Computed values

Formula & Space group & Method & Remark & Formation energy [eV/atom] \\
\hline
InBaGe & C2/m, No. 12 & optB86b-vdW & doubtful: it includes the strain energy of another functional's geometry & -0.6 \\